PBEsol predicts that TiO2:Er,F (rutile, 1 Er_Ti + 1 F_O in 8 f.u.) (most stable of the configurations tested, unstressed, monoclinic Cm) (remark: not checked against measurements) has a wavenumber of the lowest-lying optic mode at the Brillouin-zone centre (24-atom cell, no LO–TO splitting) of 44 cm-1 and a highest optic-mode wavenumber at the Brillouin-zone centre (cell of 24 atoms, LO–TO splitting omitted) of 806 cm-1. HSE06 ΔSCF on r²SCAN geometries predicts that an O atom (neighbours In at 2.10 Å (which has 5 O), In at 2.19 Å (5 O), In at 2.20 Å (6 O), In at 2.22 Å (6 O)) in a-In–Ga–Zn–O with cation ratio In:Ga:Zn = 3:1:2 (defect-free, melt-quenched sample 1) (remark: not checked against measurements; a learned potential made the glass) has an EB(O 1s) − ⟨EB(O 1s, defect-free film)⟩ of 0.26 eV. HSE06 on r²SCAN geometries predicts that hydrogen interstitial at the I1 intrinsic stacking fault on the (0001) plane in zinc oxide in P63mc (charge state +1) (remark: not checked against measurements) has a minimum segregation energy over sites in the planar fault, for the side of the polar fault on which the defect has the lower energy, negative if bound to the fault of -0.021 eV. r²SCAN on r²SCAN+rVV10 geometries predicts that a surface Cu atom (bonded to 9 Cu, and to Br and Hf of the adsorbate; 0.1 Å above the adsorbate-free surface's top heavy atom; one of 2 alike) beside intact adsorbed HfBr4 on adsorbate-free Cu (111) facet (adsorption density 1.14 nm⁻²) has an atoms-in-molecules (AIM) charge on Cu in the ground state of 0.08 e and a Bader charge on Cu in the core-hole state, including the charge of the hole of 0.58 e. optB88-vdW//rev-vdW-DF2 gives Ru(EtCp)2 adsorbed on Ru(0001) precovered with 0.6 (EtCp) per nm² (simulation cell of 1.59 nm² in the surface plane) (remark: the same calculation in rev-vdW-DF2 missed its lab check on clean surfaces) an adsorption energy ΔE_ads (exothermic negative) of -1.36 eV and a change in adsorption energy relative to the clean surface (positive = weaker binding) of 0.10 eV. RPBE on r²SCAN geometries predicts that vacancy-mediated migration of Al in cobalt disilicide in Fm-3m (Si-site substitutional–vacancy pair, vacancy also on the Si site) (remark: the same calculation in r2SCAN missed its lab check; a structure wasn't relaxed in its final electronic state; a saddle isn't fully relaxed; an upper bound) has an activation energy of diffusion at a fixed vacancy concentration of 1.55 eV. transition-state theory on optB88-vdW//r²SCAN+rVV10 predicts that the reaction O-H* + MoO2Cl2 → O-MoO2Cl* + HCl on amorphous WO3 with 4.1 OH/nm² (model of the native oxide on W) (1.46 nm² supercell, gas pressure 10 Pa) (remark: r2SCAN+rVV10 missed its lab check on sticking probabilities; a lower path may exist; one patch of a glass that a learned potential made; other bonds change too) has an Arrhenius activation energy referenced to the adsorbed state at 250 °C of 0.39 eV, a log10 of the rate constant from the adsorbed state in s⁻¹ at 250 °C of 8.3, a decadic logarithm of the reverse reaction rate constant, k in s⁻¹, at 250 °C of 10.6 and a log10 of the reaction probability per impingement at T = 250 °C of -2.4. r2SCAN gives an In atom (bonded to 4 O; to 6 O without the defect; 2.60 Å from the defect) at an O vacancy (charge 0; the missing O was bonded to 4 In; nearest metals In at 1.5 Å, In at 2.1 Å, In at 2.2 Å, In at 2.6 Å and Zn at 3.7 Å) in a-In–Ga–Zn–O with cation ratio In:Ga:Zn = 5:1:6 (remark: such values missed their lab check, which had only other elements; a learned potential made the glass) a ¹¹⁵In quadrupole coupling C_Q (eQV_zz/h) of 393 MHz and a quadrupolar asymmetry of 0.48. PBEsol on r²SCAN+rVV10 geometries gives the Pt(111)/wz-Al0.67Sc0.33N(0001)/Pt(111) heterostructure under short-circuit conditions (8 cation layers, ordered zigzag chains of the minority cation, mismatch taken up by straining the fcc Pt, abrupt interfaces, no domain walls) (remark: the same calculation in r2SCAN+rVV10 missed its lab check; includes any change in the interface's bonding) a switching-induced shift of the electron injection barrier (P away from minus toward the electrode) of -0.33 eV. PBEsol (partly with r²SCAN force constants) + T-matrix and Boltzmann transport predicts that Cr on Ge's site in zinc-blende GeSi in F-43m (ordered model, neutral, 2 unpaired electrons, 1e20 defects/cm³) (remark: the same calculation in r2SCAN missed its lab check; leaves out scattering by the defect's spin or reorientation; from a small supercell, whose images affect the defect strongly; the real, disordered material conducts heat much less well) has a phonon thermal conductivity at 300 K with the defect's mass mismatch but unchanged force constants of 98.5 W m-1 K-1 and a lattice thermal conductivity at 300 K with defect scattering from force-constant changes only of 47.3 W m-1 K-1. scalar-relativistic MP2 predicts that the isolated neutral C–Cu diatomic system (ΔE = E_pair − ΣE_atom, lowest electronic state identified) (remark: not checked against measurements) has an energy relative to the separated atoms at R = 0.4 Å of 705.5 eV, an energy relative to the separated atoms at R = 0.45 Å of 509.7 eV, an energy relative to the separated atoms at R = 0.5 Å of 364.0 eV, an energy relative to the separated atoms at R = 0.6 Å of 188.2 eV, an energy relative to the separated atoms at R = 0.7 Å of 102.3 eV and an energy relative to the separated atoms at R = 0.8 Å of 58.33 eV. r2SCAN predicts that an O atom (bonded to 2 In and 1 Ga; 3.56 Å from the defect) at an O vacancy (charge +2; the missing O was bonded to 2 In and 2 Ga; nearest metals Ga at 2.0 Å, In at 2.4 Å, In at 3.0 Å, Ga at 3.1 Å and In at 3.3 Å) in amorphous In-Ga-O with In:Ga = 1:5 (remark: not checked against measurements; a learned potential made the glass; includes a lasting rearrangement of the glass; without the cell's charged background, about 0.2 eV higher per unit of positive charge; with the core hole its sign may differ) has an initial-state chemical shift of the O 1s binding energy from its mean in the defect-free film of -0.15 eV and an O 1s binding energy shift in the initial-state approximation, relative to the same atom without the defect of 0.01 eV. ωB97M(2)//PBE0-D3(BJ) gives the gas-phase reaction WCl4(NMe2)2 → WCl3(NMe2)2 + Cl a DH_298 (bond dissociation enthalpy) of 255.7 kJ mol⁻¹. HSE06-D3//r²SCAN+rVV10 predicts that Zr(OEt)4 adsorbed on α-cristobalite SiO2(101) with 4.9 single silanols per nm² (molecularly adsorbed at 0.61 per nm²) (remark: the same calculation in r2SCAN+rVV10 missed its lab check; counts from the monomer, though the vapour can be largely dimers) has an adsorbate binding energy Eb (more negative = stronger binding) of -1.51 eV. r²SCAN+rVV10 gives a C atom (in C2H6Pt; bonded to 3 H and Pt; one of 2 alike) of reacted Pt(MeCp)Me3 (split into C8H13Pt (on Si) and CH3 (on Si)) on Si(100)-p(2×2) (clean, buckled dimers) (adsorption density 0.85 nm⁻²) (remark: other products may be lower) a C–H bond length of 1.09 Å, a C–Pt bond length of 2.10 Å and a vertical distance above the highest heavy atom of the adsorbate-free surface of 2.8 Å. rev-vdW-DF2 gives Mo(CH3C(CH2)(CH3)N)((CH3)3CN)(N(CH3)2)2 adsorbed on Mo(321) (remark: this method missed its lab check; some starts fell apart, so it may be short-lived) a ΔEf [Mo(s), CH4(g), NH3(g), H2(g) reference] of 5.47 eV. LAK on r²SCAN geometries gives an O atom (bonded to 3 In; 3.05 Å from the defect) at an O vacancy holding one H (charge +1; as H on metal; the missing O was bonded to 3 In and 1 Zn; nearest metals In at 1.9 Å, In at 2.5 Å, In at 2.5 Å, Zn at 2.6 Å and In at 3.3 Å) in a-In–Ga–Zn–O with cation ratio In:Ga:Zn = 5:1:3 (remark: such values missed their lab check; a learned potential made the glass; includes a lasting rearrangement of the glass) a C_Q(¹⁷O) of 4.22 MHz. rev-vdW-DF2 predicts that Si-for-B substitution in a suspended h-BN monolayer (remark: such values missed their lab check) has a (+/0) thermodynamic transition level above the valence band edge of 0.89 eV, a vacuum-referenced (+1/0) charge transition level of -5.09 eV, a (0/−) thermodynamic transition level above the valence band edge of 3.38 eV and a vacuum-referenced (0/-1) charge transition level of -2.59 eV. ωB97M-V//PBE0-D3(BJ) predicts that the gas-phase reaction Zn(iBu)2 → Zn(iBu) + iBu (remark: this method missed its lab check) has a DH_298 (bond dissociation enthalpy) of 290.6 kJ mol⁻¹, a ΔG_rxn at 298 K and 1 bar of 231 kJ mol⁻¹, a ΔG_rxn at 500 K and 1 bar of 187 kJ mol⁻¹ and a ΔG_rxn at 700 K and 1 bar of 143 kJ mol⁻¹. r²SCAN+rVV10 predicts that Zn-Hf co-doped wurtzite GaN with 8.33% Zn and 8.33% Hf on the cation sites ((0001)-oriented film at 0% biaxial strain, single Ga40Zn4Hf4N48 special quasirandom structure) (remark: the same calculation in HSE06 missed its lab check) has a computed band gap Eg (counting any defect levels) of 2.03 eV. r²SCAN+rVV10 gives pseudomorphic Rh on Al(111) (remark: this method missed its lab check on wetting) an incremental formation energy per atom of layer 1 vs. unstrained bulk metal (negative values indicate wetting) of -0.48 eV, an energy cost per atom of growing monolayer 2 from strain-free bulk metal of 0.53 eV, an energy cost per atom of growing monolayer 3 from strain-free bulk metal of 0.03 eV, a formation energy of the first monolayer per unit area, from the bulk metal and the bare substrate of -1.12 J/m2, a monolayer binding energy per adatom, relative to atoms in vacuum, for the first ML (> 0 if bound) of 6.27 eV and an E_buried − E_overlayer per film atom, for the first monolayer under the top substrate layer of -0.97 eV. r2SCAN predicts that an O atom (bonded to 4 In; to 5 In without the defect; 2.90 Å from the defect) at interstitial H (charge +1; as a hydroxyl; nearest metals In at 2.6 Å, In at 2.6 Å, In at 2.9 Å, In at 3.2 Å and Ga at 3.4 Å) in amorphous In-Ga-O with In:Ga = 2:1 (remark: not checked against measurements; a learned potential made the glass; without the cell's charged background, about 0.2 eV higher per unit of positive charge; with the core hole its sign may differ) has an initial-state chemical shift of the O 1s binding energy from its mean in the defect-free film of -0.31 eV and an O 1s binding energy shift in the initial-state approximation, relative to the same atom without the defect of -0.29 eV. PBEsol + Landauer transport gives the CsCl-type NiAl(110) / 6.9 Si atoms per nm² / CsCl-type NiAl(110) junction (listed from the bottom up, close-packed rows parallel) (remark: the same calculation in r2SCAN missed its lab check on sharp joins of pure metals; an idealized interface; a lower structure may exist) an areal resistance of 0.594 fΩ m², an electron reflection coefficient R (mean) of 38.0 % and a Landauer conductance per unit area of 0.6397 ×10¹⁵ S/m². r²SCAN+rVV10 predicts that the reaction Hf(NMe2)2* + 2 Cl* → Hf vacancy + HfCl2(NMe2)2(g) at a top Hf atom (originally bonded to 4 O and 3 Cl) on chlorinated monoclinic HfO2(-111), with 9.2 Cl per nm² (1.31 nm² cell) (remark: not checked against measurements; includes the strain of a crowded layer; may include a rearrangement of the surface) has a desorption energy (E_des) of the etch product of 1.79 eV.